In2Ga2STe3 [R3m] was studied in DFT-PBEsol, where its N(E) within ~0.2 eV of E$_{F}$ equals 0.355 states/eV per atom, its Hill-averaged shear modulus G$_{H}$ equals 20.59 GPa, its Hill-averaged Young's modulus equals 54.26 GPa, its elastic tensor component C$_{11}$ equals 81.00 GPa, its elastic tensor component C$_{12}$ equals 37.68 GPa and its elastic tensor component C$_{13}$ equals 36.72 GPa. Within DFT-r2SCAN, tetragonal La$_{2}$IrNi$_{4}$Sb$_{3}$ [P$\bar{4}$m2, No. 115] is found to have a formation energy per atom of -0.61 eV atom⁻¹. monoclinic InAl$_{5}$Sb$_{6}$ [Pm, No. 6] was studied in PET-MAD-S 1.6 (machine-learned potential), where its V/N equals 30.4 Å^3/atom. Within DFT-r2SCAN, the (11-20) surface of hcp Au [P63/mmc] (4.3 Å film) (remark: doubtful: the k-mesh, or the interpolation on it, may be too coarse) is found to have a work function Φ of 5.28 eV. Measurements on Au (Fm-3m) find a work function of 5.1 eV (approximate value). the tetragonal Cr$_{2}$Rh$_{3}$Zn(101) surface [P4/mmm, No. 123] (5.7 Å film) was studied in HSE12s (remark: doubtful), where its work function Φ equals 4.05 eV. The (100) surface of IrCu [C2/m] (10.7 Å film) was studied in mTASK, where its work function Φ equals 4.71 eV. Within DFT-HSE06, the orthorhombic ZnAlNO(100) surface [Pca2$_{1}$, No. 29] (13.7 Å film) is found to have a calculated lowest direct band-gap energy E$_{dir}$ of 3.074 eV. Within DFT-HSE06, a palladium-on-aluminum substitution in chalcopyrite CuAlSe$_{2}$ (1 in 10) (remark: doubtful) is found to have a total magnetic moment per cell of 3 Bohr magnetons and a highest spin moment of any atom of 0.863 Bohr magnetons. Within DFT-PBEsol, a neutral Si-on-Pd antisite in HfPd2Si2 [I4/mmm] (25-atom cell, from the pure elements) is found to have a formation energy of 1.57 eV. orthorhombic Ti$_{3}$GaC [Cmmm, No. 65] was studied in DFT (LDA), where its N(E) within ~0.4 eV of E$_{F}$ equals 0.702 states/eV per atom. A neutral Sb vacancy in Sc4BiSb2 [I-42d] (28-atom cell, from the pure elements) was studied in DFT-HSE06 (remark: doubtful: it includes the strain energy of another functional's geometry), where its formation energy equals 3.91 eV. the tetragonal TaSiP(100) surface [P4/nmm, No. 129] (6.8 Å film) was studied in r2SCAN+SOC, where its work function Φ equals 4.66 eV. tetragonal Ir$_{8}$Pt [I4/mmm, No. 139] was studied in DFT-PBEsol, where its N(E) within ~0.2 eV of E$_{F}$ equals 1.008 states/eV per atom, its Hill-averaged shear modulus G$_{H}$ equals 220.9 GPa, its Hill-averaged Young's modulus equals 553.7 GPa, its elastic tensor component C$_{11}$ equals 685.1 GPa, its elastic tensor component C$_{12}$ equals 181.8 GPa and its elastic tensor component C$_{13}$ equals 254.1 GPa. Within MS2, a silicon-on-aluminum substitution (9-fold site) in tetragonal RuAl$_{3}$ [P4$_{2}$/mnm, No. 136] (1 in 24) (remark: doubtful) is found to have a total magnetic moment per cell of 0.085 Bohr magnetons and a highest spin moment of any atom of 0.010 Bohr magnetons. Within optB88-vdW, the neutral lanthanum vacancy in cubic LaScAl$_{2}$ [Fm$\bar{3}$m, No. 225] (32-atom cell) is found to have a N(E) within ~0.4 eV of E$_{F}$ of 0.701 states/eV per atom. Within DFT-HSE06, an aluminum-on-silicon substitution (site 7 of 7) in trigonal Sn$_{3}$Ge$_{2}$Si$_{7}$ [P3m1, No. 156] (1 in 21) (remark: doubtful: it includes the strain energy of another functional's geometry) is found to have a substitution energy of 0.71 eV. monoclinic BaCuBSe$_{3}$ [C2/m, No. 12] was studied in DFT-HSE06, where its average electron effective mass equals 0.43 mₑ. A ruthenium-on-silicon substitution in orthorhombic Mg$_{2}$SiO$_{4}$ [Cmc2$_{1}$, No. 36] (1 in 6) was studied in DFT-r2SCAN, where its total magnetic moment per cell equals 2 Bohr magnetons. wurtzite MgTe was studied in DFT-HSE06, where its calculated largest spacing between adjacent energy levels near the Fermi level equals 3.313 eV and its calculated energy of the lowest unoccupied state relative to the highest occupied state equals 3.313 eV. In experiments on MgTe (P63mc), the band gap is 3.49 eV (β, wurtzite, direct). A 2D sheet of orthorhombic ZrSSe [Pmn2$_{1}$, No. 31] (5 layers) was studied in TASK (remark: doubtful), where its conduction band minimum below the vacuum level equals 4.86 eV. Within DFT-r2SCAN, the neutral magnesium vacancy (site 4 of 4) in tetragonal Mg$_{9}$In$_{2}$Sn [P4/mmm, No. 123] (24-atom cell) is found to have a N(E) within ~0.4 eV of E$_{F}$ of 0.387 states/eV per atom. Sc4CS3 [I4/mmm] was studied in DFT-r2SCAN, where its unit-cell edge length a equals 5.092 Å and its c-axis lattice parameter equals 10.26 Å. Within DFT-PBEsol, the orthorhombic TiCoAl$_{4}$(010) surface [Amm2, No. 38] (9.8 Å film) is found to have a surface energy per unit area of 1.73 J m-2. Within DFT-HSE06, the tetragonal TiV$_{2}$Cr(110) surface [P4/mmm, No. 123] (8.3 Å film) is found to have a N(E) within ~0.2 eV of E$_{F}$ of 0.684 states/eV per atom. the monoclinic Pt$_{3}$Au$_{2}$Cu$_{4}$(100) surface [C2/m, No. 12] (4.0 Å film) was studied in DFT-HSE06, where its calculated electronic band gap equals 0.00 eV. the orthorhombic SnSi$_{3}$C$_{2}$Ge$_{2}$(110) surface [Fmm2, No. 42] (9.8 Å film) was studied in DFT-HSE06, where its calculated lowest direct band-gap energy E$_{dir}$ equals 0.478 eV. the monoclinic Ba$_{2}$CaUO$_{6}$(010) surface [P2$_{1}$/c, No. 14] (6.1 Å film) was studied in DFT-HSE06, where its calculated electronic band gap equals 3.38 eV. Within DFT-r2SCAN, trigonal Ta$_{4}$Nb$_{2}$Si$_{2}$C$_{7}$P [P3m1, No. 156] (far pair) is found to have a unit-cell edge length a of 6.629 Å, a c-axis lattice parameter of 11.65 Å and a minimum distance between the two phosphorus atoms of 4.755 Å. Within DFT-PBEsol, the trigonal Ru$_{3}$Co$_{2}$Ni(11$\bar{2}$0) surface [P3m1, No. 156] (7.9 Å film) is found to have a surface energy per unit area of 3.13 J m-2. Within DFT-PBEsol, tetragonal Co$_{4}$Ni$_{3}$Ag [P$\bar{4}$m2, No. 115] is found to have a N(E) within ~0.4 eV of E$_{F}$ of 1.134 states/eV per atom, a spin polarization ratio near the Fermi energy of -63.22 % and a highest spin moment of any atom of 1.720 Bohr magnetons. W substituting for Nb (next to 2 Hf, 10 Nb and 2 Ti) in HfTiNb6 [Cmmm] (1 in 24) was studied in DFT-HSE06 (remark: doubtful: it includes the strain energy of another functional's geometry), where its substitution energy equals -0.05 eV. Within r2SCAN+D3(BJ)-ATM, monoclinic Sr$_{4}$Hf$_{3}$TiO$_{11}$ [Pm, No. 6] (remark: doubtful: it includes the strain energy of another functional's geometry) is found to have a formation energy per atom of -3.46 eV atom⁻¹.